* a-HfO2:OH (6.7 per nm²) with Ru(chd)(CO)2* from the Ru(chd)(CO)3 → Ru(chd)(CO)2* + CO step, reaction Ru(chd)(CO)2* + H2 → Ru(chd)(CO)2(H2) (which leaves the surface), 1.19 nm² supercell: r2SCAN+rVV10 (remark: not checked against measurements; one patch of a glass that a learned potential made) activation energy from the adsorbed state 0.54 eV, transition-state energy referenced to the reactants at infinite separation 0.43 eV, final-state energy with products adsorbed, relative to reactants at infinite separation 0.02 eV, reaction energy between isolated reactants and isolated products 0.93 eV, desorption energy E_des of the gas-phase product 0.92 eV